Q: What does r²SCAN+rVV10 give for Na5YO4 [Pmmn]?
A: The formation energy is -2.0 eV per atom.

Q: What does r²SCAN give for MgAu$_2$ [#63]?
A: The formation energy is -0.5 eV per atom.

Task: estimate the r²SCAN+rVV10 result for Ag$_{12}$Zn$_{11}$AuIn$_{12}$Se$_{36}$ [#8].
Answer: formation energy -0.6 eV per atom

Q: What does r²SCAN give for LiTiSi$_2$O$_6$ [#15]?
A: The formation energy is -3.0 eV per atom.

Q: What does r²SCAN give for Pd$_{16}$C [#229]?
A: The formation energy is 0.0 eV per atom.

Q: What does r²SCAN give for Li2SnTeO6 [Pnn2]?
A: The formation energy is -1.8 eV per atom.

Q: What does r²SCAN+rVV10 give for Pr$_2$UN$_3$ [#12]?
A: The formation energy is -1.7 eV per atom.

Q: What does r²SCAN give for Hf$_2$TiN [#71]?
A: The formation energy is -1.0 eV per atom.

Q: What does r²SCAN give for HoNiIn [#189] (spin polarisation off)?
A: The formation energy is -0.6 eV per atom.

Q: What does GGA-PBEsol give for Sc5Ge3 [P63/mcm]?
A: The formation energy is -0.9 eV per atom.

Q: What does r²SCAN give for Pd$_8$Ge$_2$P [#12]?
A: The formation energy is -0.5 eV per atom.

Task: estimate the r²SCAN+rVV10 result for Li$_2$TeCl$_6$ [#162].
Answer: formation energy -1.3 eV per atom

Q: What does r²SCAN+rVV10 give for Cs4SCl2 [I41/amd]?
A: The formation energy is -1.8 eV per atom.

Q: What does HSEsol give for InNbO3 [R-3]?
A: The formation energy is -2.2 eV per atom.

Q: What does HSE give for fresnoite-type Sr$_2$TiSi$_2$O$_8$?
A: The formation energy is -3.1 eV per atom.

Q: What does r²SCAN give for HfVP [Pnma]?
A: The formation energy is -1.2 eV per atom.

Q: What does r²SCAN+U give for Li$_2$FeScSi$_4$O$_{12}$ [#5]?
A: The formation energy is -3.0 eV per atom.

Q: What does r²SCAN give for Ta$_3$Ag$_2$N [#213]?
A: The formation energy is -0.3 eV per atom.

Q: What does r²SCAN give for TiNi2Cu [Pmmn]?
A: The formation energy is -0.3 eV per atom.

Task: estimate the r²SCAN result for NdNiGa [#62].
Answer: formation energy -0.6 eV per atom

Task: estimate the r²SCAN+rVV10 result for NaGaCl$_4$ [#19].
Answer: formation energy -1.7 eV per atom

Task: estimate the GGA-PBEsol result for Ca3Ni2Ge3 [Cmcm].
Answer: formation energy -0.6 eV per atom

Task: estimate the r²SCAN+rVV10 result for Ba4Bi4Se11 [Pnnm].
Answer: formation energy -1.3 eV per atom

Task: estimate the r²SCAN+rVV10 result for CsCl-type SrTe [Pm-3m].
Answer: formation energy -1.8 eV per atom

Task: estimate the r²SCAN result for Zr$_4$AlSi [#97].
Answer: formation energy -0.6 eV per atom

Q: What does r²SCAN give for Rb2Sb4S7 [P21/c]?
A: The formation energy is -0.7 eV per atom.

Q: What does r²SCAN+rVV10 give for K2NiF4-type Rb2ZnF4 [I4/mmm]?
A: The formation energy is -2.9 eV per atom.

Q: What does r²SCAN+D4 give for Sb2Se [P-3m1]?
A: The formation energy is -0.1 eV per atom.

Task: estimate the r²SCAN result for Na$_4$MnO$_4$ [#2].
Answer: formation energy -1.8 eV per atom

Task: estimate the r²SCAN result for BaB$_4$Se$_7$ [#31].
Answer: formation energy -0.6 eV per atom

Q: What does r²SCAN give for Ca$_3$YPd$_4$ [#123]?
A: The formation energy is -0.7 eV per atom.

Q: What does r²SCAN+U give for ZnMnO(PO$_4$) [#15]?
A: The formation energy is -2.2 eV per atom.